Calculated properties

According to r2SCAN, Al on Zn's site next to interstitial H in zinc-blende ZnSe [F-43m] (charge 0, C3v symmetry, local vibrational mode: the highest of 3, mainly a stretch of Al-H) has a share of the mode's kinetic energy (on the defect's H) of 0.97, a share of the mode's kinetic energy (on the defect's Al) of 0.03 and an angle of the motion from a ⟨111⟩ direction (for the defect's H) of 0 degrees.
According to r2SCAN, the $\mathrm{C_{O}}$-$\mathrm{Ti_{In}}$ associate in bixbyite diindium trioxide [No. 206] (charge +2, C1 symmetry, local vibrational mode: the 2nd highest of 2, mainly a stretch of Ti-C) has a share of the mode's kinetic energy (on the defect's C) of 0.71, a share of the mode's kinetic energy (on a Ti 2.00 Å from the defect's C) of 0.15, a share of the mode's kinetic energy (on an O 1.39 Å from the defect's C) of 0.04 and an angle of the motion from a ⟨100⟩ direction (for the defect's C) of 2 degrees.
At the r2SCAN level, the $\mathrm{P_{Ge}}$-$\mathrm{O_{i}}$ associate in zincblende SiGe (an ordered alloy, charge +1, Cs symmetry, local vibrational mode: the 5th highest of 7) shows a share of the mode's kinetic energy (on a Si 1.60 Å from the defect's O) of 0.34, a share of the mode's kinetic energy (on the defect's P) of 0.10, a share of the mode's kinetic energy (on a Si 2.37 Å from the defect's P, the higher in share of 2 such) of 0.06, a share of the mode's kinetic energy (on a Si 2.37 Å from the defect's P, the lower in share of 2 such) of 0.05, a share of the mode's kinetic energy (on a nearby Ge, the higher in share of 2 such) of 0.04 and a share of the mode's kinetic energy (on a nearby Ge, the lower in share of 2 such) of 0.04.